First-principles data

compound; case; functional; remark; result
clean TiN(100) surface; "surface Ti atom (bonded to 5 N, and to F of the adsorbate; 0.1 Å above the adsorbate-free surface's top heavy atom) beside reacted hexafluoroacetylacetone (enol) (split into C5H2F5O2 (on Ti) and F (on Ti)), at a coverage of 0.86/nm²"; PBEsol ΔSCF on r2SCAN+rVV10 geometries; "its lab check passed, but had no case like this; other products may be lower"; ΔE_B(Ti 2p3/2) relative to the substrate line 0.77 eV
chlorinated rutile TiO2(110), with 2.6 terminal Cl and 2.6 bridging Cl per nm²; "surface Ti atom (bonded to 6 O; 2.3 Å below the surface's top heavy atom)"; r2SCAN ΔSCF on r2SCAN+rVV10 geometries; "its lab check passed, but had no case like this; the substrate's Ti line converged slowly; less sure for a transition metal in a compound"; "ΔE_B(Ti 2p3/2) relative to the substrate line -0.45 eV; Ti 2p3/2 XPS shift due to initial-state effects, measured from the substrate's own peak -0.71 eV; ΔBE_final(Ti 2p3/2) vs. substrate peak 0.26 eV"